| Compound | Symmetry | Method | Result |
|---|---|---|---|
| sodium ruthenium chloride Na₃RuCl₇ | Cm | r²SCAN+rVV10 | m_h* (∥ a) 3.1 m₀; b-axis hole effective mass 5.4 m₀ |
| potassium sodium neptunium sulfide K₃NaNp₂S₆ | C2/m | r²SCAN+rVV10 | m_h* (∥ a) 5.7 m₀ |
| Mo₃WSe₄S₄ | P3m1 | r²SCAN+rVV10 | hole effective mass in the ab plane 0.79 m₀; m*_h,∥c 4.4 m₀ |
| Cs₂H₄TeO₆ | C2/c | r²SCAN+rVV10 | hole mass 5° off [10−1] 37 m₀; b-axis hole effective mass 37 m₀ |
| Ba3HoRu2O9 | P63/mmc | DFT (r2SCAN) | hole effective mass in the ab plane 3.0 m₀ |
| Mn2O3 | Pbca | r²SCAN+U | b-axis hole effective mass 3.5 m₀; m_h* (∥ a) 4.0 m₀; m*_h,∥c 4.5 m₀ |
| HPO₃ | P2₁/c | r²SCAN+rVV10 | m*_h,∥c 1.3 m₀; b-axis hole effective mass 6.9 m₀ |
| Zn₂Na₃SbO₆ | C2/m | DFT (r2SCAN) | b-axis hole effective mass 2.3 m₀; m_h* (∥ a) 2.4 m₀; effective mass of holes along c* 43 m₀ |
| Cs2LiAsS4 | Cmc21 | r²SCAN+rVV10 | m_h* (∥ a) 0.54 m₀; m*_h,∥c 3.8 m₀; b-axis hole effective mass 21 m₀ |
| ytterbium gold oxide Yb₃AuO₆ | P-1 | DFT (r2SCAN) | hole mass 11° off [110] 4.6 m₀; m_h at 26° to [100] 5.0 m₀; effective mass of holes at 11° to the ab-plane normal 14 m₀ |
| BiInTeS2 | P21/m | r²SCAN+rVV10 | hole mass 15° off [10−1] 0.53 m₀; hole mass 6° off [101] 0.70 m₀; b-axis hole effective mass 1.2 m₀ |
| CrSeBr | P3m1 | r²SCAN+rVV10 | hole effective mass in the ab plane 2.7 m₀; m*_h,∥c 0.86 m₀ |
| RuI3Br | P21/m | r²SCAN+rVV10 | b-axis hole effective mass 1.5 m₀; hole mass 22° off [10−1] 1.9 m₀; hole mass 18° off [101] 3.5 m₀ |
| AgBaTeBr | P4/nmm | r²SCAN+rVV10 | hole effective mass in the ab plane 1.4 m₀; m*_h,∥c 0.53 m₀ |
| Cs₄Th₂P₆S₁₈ | P-1 | r²SCAN+rVV10 | b-axis hole effective mass 1.2 m₀; hole mass 21° off [111] 27 m₀ |
| C₆H₄BCl₃N₂Se | C2/m | r²SCAN+rVV10 | b-axis hole effective mass 1.1 m₀; effective mass of holes at 10° to the ab-plane normal 15 m₀; m_h at 10° to [100] 25 m₀ |
| orthorhombic NdP₅O₁₄ | - | DFT (r2SCAN) | m_h* (∥ a) 18 m₀; m*_h,∥c 23 m₀ |
| CsRbO₄ | C2/m | DFT (r2SCAN) | hole mass 5° off [10−1] 3.0 m₀; b-axis hole effective mass 4.8 m₀; hole mass 5° off [101] 10 m₀ |
| sodium copper zirconium sulfide Na₂Cu₂ZrS₄ | C2/m | DFT (r2SCAN) | b-axis hole effective mass 0.35 m₀; m_h* (∥ a) 1.6 m₀; effective mass of holes along c* 13 m₀ |
| silver manganese chloride AgMnCl₃ | R-3 | r²SCAN+U | hole effective mass in the ab plane 3.5 m₀; m*_h,∥c 25 m₀ |
| C₁₀H₆Br₂ | Pnma | r²SCAN+rVV10 | b-axis hole effective mass 4.7 m₀; m_h* (∥ a) 4.9 m₀; m*_h,∥c 7.9 m₀ |
| Ca4Cu3Zn2P5 | P63/mmc | DFT (r2SCAN) | hole effective mass in the ab plane 0.18 m₀; m*_h,∥c 8.7 m₀ |
| Zn4TeSe2S | I-42m | DFT (r2SCAN) | hole effective mass in the ab plane 0.75 m₀; m*_h,∥c 0.58 m₀ |
| Nd2Ti2O7 | P21 | DFT (r2SCAN) | effective mass of holes at 9° to the ab-plane normal 2.0 m₀; m_h at 9° to [100] 3.1 m₀; b-axis hole effective mass 6.0 m₀ |